First-principles data

Formula; Symmetry; Case; Method; Remark; Result
Ga1 In1 Mg1 Te4; I-4, no. 82; temperature: 300; Boltzmann equation in the hybrid HSE06; -; "mean phonon thermal conductivity at 300 K from Boltzmann transport with the HSE06 hybrid functional 4.79 W/(m K); lattice thermal conductivity along the least conductive direction at 300 K (BTE, HSE06) 3.16 W/(m K); ratio of largest to smallest principal lattice thermal conductivity at 300 K from the phonon Boltzmann equation at the HSE06 level 1.77; average phonon linewidth-to-frequency ratio at 300 K from the Boltzmann transport equation with HSE06 0.90 %; off-diagonal share of the lattice thermal conductivity at 300 K in an HSE06 BTE calculation 1.00 %"
P2Se5; P21/c; -; HSE06 with spin-orbit coupling where it matters, averaged at 300 K; -; average hole effective mass (HSE06) 2.42 m0
clinopyroxene MgGeO3; C2/c; temperature: 300; Boltzmann equation in the hybrid HSE06; -; "mean phonon thermal conductivity at 300 K from Boltzmann transport with the HSE06 hybrid functional 10.87 W/(m K); lattice thermal conductivity along the least conductive direction at 300 K (BTE, HSE06) 8.26 W/(m K); ratio of largest to smallest principal lattice thermal conductivity at 300 K from the phonon Boltzmann equation at the HSE06 level 1.92; average phonon linewidth-to-frequency ratio at 300 K from the Boltzmann transport equation with HSE06 1.23 %; off-diagonal share of the lattice thermal conductivity at 300 K in an HSE06 BTE calculation 4.74 %"
Zr3N2; R-3c; -; r2SCAN meta-GGA; -; formation energy -1.6 eV/atom
Gd1 La3 O1; Pm-3m, no. 221; -; r2SCAN meta-GGA; "without scattering by electrons or spins; metallic, and in good metals electrons carry most of the heat; the lattice part leaves out scattering by electrons, so may be too high"; "electronic contribution to the thermal conductivity (WF law, PBEsol, 300 K) 16.00 W/(m K); r2SCAN phonon thermal conductivity in the a direction at 300 K from Boltzmann transport theory 7.14 W/(m K); phonon thermal conductivity along b at 300 K from r²SCAN Boltzmann transport calculations 7.14 W/(m K); c-axis phonon thermal conductivity κph at T = 300 K (Boltzmann transport equation, r²SCAN meta-GGA) 7.14 W/(m K); average lattice thermal conductivity κL at 300 K without isotope scattering (Boltzmann transport equation, r2SCAN) 7.31 W/(m K); highest principal lattice thermal conductivity (LTC) at 300 K from an r2SCAN phonon BTE calculation 7.14 W/(m K)"
Nb2 O9 Sr4; P21/c, no. 14; -; HSEsol; -; calculated VBM–CBM gap 4.8 eV
Ga3 Ru1 Y1; Pm-3m, no. 221; -; r2SCAN meta-GGA; -; "highest Γ-point phonon frequency without LO–TO splitting 251 cm-1; lowest optical phonon frequency 71 cm-1; frequency of Y vibrating in phase with its periodic images 157.7 cm-1"
Mo2 Si6 Ti1; C222, no. 21; -; r2SCAN meta-GGA; -; incompressibility 195 GPa
Ag1 La1 O2; R-3m, no. 166; -; r²SCANh, of the electrons alone, at long wavelengths; -; "linear birefringence 0.059; n 2.056"
B2 Cu2 S1 Se3; C2, no. 5; -; r²SCANh, of the electrons alone, at long wavelengths; -; "linear birefringence 0.071; n 2.805"
La2SnSe; I41/amd; -; r2SCAN meta-GGA; -; magnetic moment 0.0 μB/atom
DyAsO4; I41/amd; -; r2SCAN meta-GGA; -; "ρ_calc 6.39 g/cc; energy relative to competing phases -243 meV atom⁻¹"
La2 O9 W2; P21/c, no. 14; -; r²SCAN+U; -; "modulus of rigidity (G) 50 GPa; E-modulus 133 GPa"
Cd1 Ga1 S1 Sb1; R3m, no. 160; -; strained cells' levels (r²SCAN, without spin-orbit coupling); -; electron DP constant 4.2 eV
AlB2-type hafnium diboride; -; -; r²SCAN+rVV10; -; "spin polarization of the current (negative for minority spin) 0.00 %; Fermi velocity (RMS average) 9.83 10⁵ m/s; min. plasma freq. over all directions 4.71 eV; resistivity scaling figure of merit ρ0 × λ 22.5 10⁻¹⁶ Ω m²; ρλ figure of merit along the optimum axis 22.3 10⁻¹⁶ Ω m²; ρλ along the worst axis 22.9 10⁻¹⁶ Ω m²"
Ga2GeO4; Ama2; -; TASK; -; calculated VBM–CBM gap 4.8 eV